At the PBE+U level, the (11-20) surface of PtCoO2 delafossite (8.4 Å slab) shows an electron work function of 4.5 eV.

At the GGA-PBEsol level, the (110) surface of NaPtInPb (F-43m, No. 216) (4.9 Å slab) shows an electron work function of 3.1 eV.

At the PBE+D3(BJ)+SOC level, the (100) surface of LiAuO (I4/mmm) (13.8 Å film) shows an electron work function of 5.9 eV.

At the revPBE level, the (110) surface of TaC (F-43m) (8.5 Å film) shows an electron work function of 4.0 eV. In the lab, TaC (Fm-3m) shows a work function of 3.7 eV (approximate, in vacuum).

At the GGA-PBE level, the (100) surface of ZrTiN (Pmn21, No. 31) (6.4 Å slab) shows an electron work function of 3.1 eV.

At the GGA-PBE level, the (001) surface of epsilon-Ti2N (P42/mnm) (4.5 Å film) shows an electron work function of 3.2 eV.

According to GGA-PBEsol, the (100) surface of NbWSi4 (C2/m, No. 12) (4.0 Å slab) has an electron work function of 4.4 eV.

According to rev-vdW-DF2, the (001) surface of B27 TiSi (9.9 Å slab) has an electron work function of 4.3 eV.

According to r²SCAN+SOC, the (010) surface of PtNiSi2 (Pmc21, No. 26) (11.6 Å slab) has an electron work function of 4.7 eV.

According to GGA-PBEsol, the (11-20) surface of CoAuIn2Al2 (R-3m, No. 166) (4.2 Å slab) has an electron work function of 4.2 eV.

At the r2SCAN meta-GGA level, the (100) surface of TaAsP (C2/m) (16.1 Å film) shows an electron work function of 4.9 eV.

According to GGA-PBE, the (10-10) surface of anti-NiAs-type NbN (7.7 Å slab) has an electron work function of 3.6 eV. When NbN (phase not stated) is measured, the work function is 3.92 eV.

At the PW91 level, the (010) surface of In2Ga (Fmmm) (11.9 Å film) shows an electron work function of 3.8 eV.

At the GGA-PBEsol level, the (110) surface of Heusler Co2MnGa (Fm-3m) (8.0 Å film) shows an electron work function of 4.8 eV.

According to GGA-PBEsol, the (001) surface of C49 HfSi2 (7.3 Å slab) has an electron work function of 4.3 eV. Experiment gives HfSi2 (Cmcm) a work function of 4.51 eV (298 K).

At the r²SCAN+rVV10 level, the (11-20) surface of TiCrC2 (R-3m, No. 166) (7.3 Å slab) shows an electron work function of 4.4 eV.